DFT results

formula	symmetry	theory	mean Ta–neighbor distance (3 nearest neighbors) [Å]	mean Nb–neighbor distance (3 nearest neighbors) [Å]
TaNb2CN2	Pm	DFT (PBE)	2.181	2.128